Simulation summary

Cr2HfZrN4 [R3m, rhombohedral] was studied in DFT-PBEsol, where its a equals 3.111 Å and its c-axis length equals 57.38 Å.